orthorhombic AgRbCsSb [Ama2], +3% biaxial strain in the (001) plane, other dimensions held / PBEsol (remark: doubtful) / static dielectric constant: 14
trigonal SnNa2Cl6 [P-31m] / PBEsol / static dielectric constant: 7
monoclinic Zn2Mg2S3Se [Pm], +0.8% uniaxial strain along [010] / r2SCAN / static dielectric constant: 8
orthorhombic Al2O3 [Pbcn] / PBEsol / static dielectric constant: 12 [lab value: Al2O3 (amorphous): static permittivity = 9.8 (ac value)]
N2H8AtCl [F-43m] / PBEsol / static dielectric constant: 13
tetragonal Pt2TiZrSi2 [P-4m2], -0.8% biaxial strain in the (100) plane / r2SCAN / static dielectric constant: 20
Cs2AgBiCl6 double perovskite [Fm-3m] / r2SCAN / static dielectric constant: 11
2H delafossite AlAgO2, -1.5% biaxial strain in the (11-20) plane / r2SCAN+D3(BJ) / static dielectric constant: 10
tetragonal AlAgSiSe4 [I-4] / PBEsol / static dielectric constant: 10
monoclinic GaAuSe2O8 [C2/m] / r2SCAN+D4 / static dielectric constant: 7
Cs3F2Br [P-3m1], -4.5% biaxial strain in the (10-10) plane, other dimensions held / r2SCAN / static dielectric constant: 6
monoclinic ZrHfCa2O6 [C2/m] / PBEsol / static dielectric constant: 25
tetragonal HgLi2I4 [I-42m], at 0.5 GPa / r2SCAN / static dielectric constant: 7
RbMgCl3 [Pm-3m], -1% biaxial strain in the (110) plane / r2SCAN+D4 / static dielectric constant: 8
SnHf2SiO8 [C2/m] / PBEsol / static dielectric constant: 22
rhombohedral WYN3 [R3c] / r2SCAN / static dielectric constant: 65
monoclinic Mg6TeS5 [Cm] / PBEsol / static dielectric constant: 7
MgCdZn2Se4 [I-42m] / PBEsol (remark: doubtful) / static dielectric constant: 10
rhombohedral AlIn3Sc3N7 [R3m] / PBEsol (remark: doubtful) / static dielectric constant: 42
triclinic Zn3MgCd2Te6 [P1] / r2SCAN / static dielectric constant: 10
tetragonal AgPN2 [I-42d], at 4 GPa / r2SCAN / static dielectric constant: 11
monoclinic Sc3YO8 [Cm], +0.8% biaxial strain in the (010) plane / PBEsol / static dielectric constant: 13
CdBeSSe [P3m1] / PBEsol / static dielectric constant: 9
monoclinic Ca5SrS2Se4 [C2/m] / r2SCAN / static dielectric constant: 11